Simulation summary

Ba2La3Te6 in C2/m; r2SCAN+rVV10; main component Vzz of the EFG tensor at Ba: -2.70 ×10²¹ V/m²; EFG asymmetry (Ba): 0.02; magnitude of the Ba quadrupole coupling constant: 15.4 MHz; Ba NQR frequency ν_NQR (highest line): 7.71 MHz
ScCoZn11 in C2/m; r2SCAN; main component Vzz of the EFG tensor at Sc: -1.69 ×10²¹ V/m²; EFG asymmetry (Sc): 0.09; magnitude of the Sc quadrupole coupling constant: 9.01 MHz; Sc NQR frequency ν_NQR (highest line): 1.93 MHz; main component Vzz of the EFG tensor at Co: 2.15 ×10²¹ V/m²; EFG asymmetry (Co): 0.67
TlAgCo2Cl6 in C2/c; r2SCAN+U+rVV10; main component Vzz of the EFG tensor at Tl: 5.70 ×10²¹ V/m²; EFG asymmetry (Tl): 0.30; main component Vzz of the EFG tensor at Ag: 2.74 ×10²¹ V/m²; EFG asymmetry (Ag): 0.47; main component Vzz of the EFG tensor at Co: -0.57 ×10²¹ V/m²; EFG asymmetry (Co): 0.56
Sr3Sb2O in Cmcm; r2SCAN+rVV10; main component Vzz of the EFG tensor at O: -1.02 ×10²¹ V/m²; EFG asymmetry (O): 0.95; magnitude of the O quadrupole coupling constant: 0.630 MHz; O NQR frequency ν_NQR (highest line): 0.168 MHz